Computed values

Calculations on electron carriers in 2H-silver aluminum oxide with PBEsol on HSE06 bands yield a m*_cond ∥ a at T = 300 K of 1.1 m0 and an inertial (conductivity) effective mass parallel to c at 300 K of 0.27 m0.
With r2SCAN+rVV10, we obtain for ordered Cs₀.₅Rb₀.₅CaBi (P4mm) (temperature: 600 K) a frequency at which the normalised accumulated lattice thermal conductivity for 100 nm crystallites reaches 50% of 34 1/cm and a frequency at which the normalised accumulated lattice thermal conductivity for 100 nm crystallites reaches 90% of 175 1/cm.
With r²SCAN, we obtain for α-Ga4GeO8 (C2/m) an ω_max of 823 1/cm, an average phonon frequency of 405 1/cm, a Debye temperature from the first moment of the phonon density of states of 777 K, a largest gap in the phonon spectrum of 19 1/cm, a zero-point energy correction of 75.4 meV per atom and a specific heat capacity at constant volume cV (T = 298 K) of 0.487 J/g·K.
Calculations on silver palladium zirconium fluoride (AgPdZr₂F₁₁) (C2/m) with r2SCAN and HSE06 yield a position of the strongest infrared absorption band of 427 1/cm, an infrared intensity IIR of the strongest IR-active phonon of 1520 km/mol, a total infrared absorption intensity of 5714 km/mol and a highest longitudinal-optic (LO) polar mode frequency of 671 1/cm.